First-principles data

In$_{3}$Al$_{2}$AgSe$_{8}$ (P-4, no. 81) by DFT-r2SCAN -> energy of formation -0.76 eV per atom
InV$_{4}$C$_{2}$As (P-6m2, no. 187) by HISS -> density of states within about 0.2 eV of the Fermi level 0.409 states/eV per atom
Al$_{5}$Ag (10-10) (P-3m1, no. 164), 5.0-Å-thick slab by mBEEF -> density of states within about 0.2 eV of the Fermi level 0.426 states/eV per atom
IrCo2Cu2Al5 (C2/m), (010) surface, 4.0 Å film by DFT-HSE06 -> calculated band gap 0.00 eV
VCrB2 (Amm2) by HSE12s -> density of states within about 0.4 eV of the Fermi level 0.325 states/eV per atom
YF3 (P-3c1), neutral F vacancy (next to 6 F and 3 Y), 24-atom cell by rSCAN -> net spin moment of the cell 1 μB, largest spin moment on one atom 0.191 μB
AlInY$_{2}$N$_{4}$ (Pm, no. 6), neutral aluminum-site vacancy (VAl), 32-atom simulation cell, with respect to the elemental phases by DFT-r2SCAN -> defect formation energy 7.74 eV
MgTe (R-3m, no. 166), arsenic atom occupying a tellurium lattice site (AsTe), on 1 of 14 sublattice sites by r²SCAN+D3(BJ) -> net spin moment of the cell 1 μB, largest spin moment on one atom 0.376 μB